{"compound": "LuCuO2", "space_group": "P63/mmc", "method": "r2SCAN", "first-neighbor distance r(Cu–O) [angstrom]": 1.81, "first-neighbor distance r(Lu–O) [angstrom]": 2.23}
{"compound": "zircon-type DyAsO4", "system": "p-type transport", "method": "HSE06", "maximum power factor divided by relaxation time at room temperature [×10¹⁰ W/(m K² s)]": 32, "maximum power factor divided by relaxation time at 600 K [×10¹⁰ W/(m K² s)]": 58, "maximum power factor divided by relaxation time at 900 K [×10¹⁰ W/(m K² s)]": 66}
{"compound": "Na2Zn2Si2O7", "space_group": "Ama2, no. 40", "system": "p-type transport", "method": "r2SCAN + spin-orbit coupling", "300 K Seebeck coefficient when doped to 1e+18 carriers per cubic centimeter [μV K⁻¹]": 746, "300 K Seebeck coefficient when doped to 1e+19 carriers per cubic centimeter [μV K⁻¹]": 548, "300 K Seebeck coefficient when doped to 1e+20 carriers per cubic centimeter [μV K⁻¹]": 350, "300 K Seebeck coefficient when doped to 1e+21 carriers per cubic centimeter [μV K⁻¹]": 161}
{"compound": "SrMgSi2", "space_group": "Pnma, no. 62", "method": "r2SCAN", "1D u_rms(Sr) at 0 K [angstrom]": 0.043, "1D u_rms(Mg) at 0 K [angstrom]": 0.058, "1D u_rms(Si) at 0 K [angstrom]": 0.053}